DFT results

When the band of the rock of CH3 bonded to N (mixed with the antisymmetric deformation of CH3 bonded to N; the highest in wavenumber of 3 such; 3 modes per cell) at the reacting site after the step Zn-O-H* + Hf(NMe2)4 → Zn-O-Hf(NMe2)3* + HNMe2 (earlier: ZnMe2 binds at O-H and loses Me as CH4, then H2O replaces the grafted group's Me with OH, releasing CH4) on α-cristobalite SiO₂(101) slab bearing 4.9 single silanols (≡Si-OH) per square nanometer of surface (cell covering 1.6 square nanometres) is calculated with rev-vdW-DF2 (remark: such values missed their lab check in r2SCAN+rVV10; the product may have lower forms), the harmonic wavenumber (intensity-weighted mean) is 1237 cm-1.